Ta2NbV3N6 [P-6], +3% biaxial strain in the (0001) plane; r2SCAN (remark: doubtful: the average over energy may be far from the value at the Fermi level itself, and can even change the other way); density of electronic states g(E) within roughly 0.4 eV on either side of the Fermi level: 0.217 states/eV per atom
W5Mo2C7 [Cm, #8], under uniaxial strain of +3.6% in the [001] direction; r2SCAN+SOC; density of electronic states g(E) within roughly 0.4 eV on either side of the Fermi level: 0.163 states/eV per atom
AlB5N3P3 [Amm2, #38], P = 3 GPa; r2SCAN+rVV10 (remark: doubtful); density of electronic states g(E) within roughly 0.4 eV on either side of the Fermi level: 0.124 states/eV per atom
TaNb2Ru9 [P-3m1, #164], biaxially strained by -2.4% in the (10-10) plane; PBEsol; density of electronic states g(E) within roughly 0.4 eV on either side of the Fermi level: 1.062 states/eV per atom; energy difference ΔE with respect to the unstrained lattice: 31.77 meV atom⁻¹; mean in-plane normal stress in the tension-positive convention: -14.97 GPa
Nb2TaGeO8 [Pmm2, #25], P = 2 GPa; PBE; density of electronic states g(E) within roughly 0.4 eV on either side of the Fermi level: 0.357 states/eV per atom
Ge4Si5C3 [P3m1]; PBE+D3(BJ) (remark: doubtful); density of electronic states g(E) within roughly 0.4 eV on either side of the Fermi level: 0.152 states/eV per atom
RbRu4O8 [I4/m, #87]; PBEsol; density of electronic states g(E) within roughly 0.4 eV on either side of the Fermi level: 0.639 states/eV per atom
Nb3WO8 [C2/m, #12], biaxially strained by -1.5% in the (001) plane; PBEsol; density of electronic states g(E) within roughly 0.4 eV on either side of the Fermi level: 0.426 states/eV per atom; energy difference ΔE with respect to the unstrained lattice: 4.554 meV atom⁻¹; mean in-plane normal stress in the tension-positive convention: -4.367 GPa
W2Ge [Ibam, #72]; AM05; density of electronic states g(E) within roughly 0.4 eV on either side of the Fermi level: 0.669 states/eV per atom
MnFeNiO4 [Imma, #74], P = 5 GPa; PBEsol; density of electronic states g(E) within roughly 0.4 eV on either side of the Fermi level: 0.368 states/eV per atom; largest local magnetic moment (spin contribution): 3.347 μ_B
TaVO4 [Pmmm]; SCAN; density of electronic states g(E) within roughly 0.4 eV on either side of the Fermi level: 0.298 states/eV per atom; spin polarization P close to the Fermi level: 72.00 %; largest local magnetic moment (spin contribution): 1.814 μ_B
MoSnS2Se2 [P3m1], on the lattice of ZrSnS2Se2; rev-vdW-DF2; density of electronic states g(E) within roughly 0.4 eV on either side of the Fermi level: 0.617 states/eV per atom; spin polarization P close to the Fermi level: 10.78 %; largest local magnetic moment (spin contribution): 0.800 μ_B